Calculated properties

crystal	system	functional	remark	segregation energy at the most stable site, relative to the most stable site in bulk Mo (negative = bound) [eV]
bcc-Mo Σ11[11̄0](113) STGB with Ag impurities	solute concentration per unit boundary area: 1.01 nm⁻²	DFT (r2SCAN)	this method missed its lab check	-1.43